Computed values

- monoclinic HfO$_{2}$, Er substitutional on Hf, in the q = -1 charge state: r²SCAN Er off-site displacement Δr 0.03 Å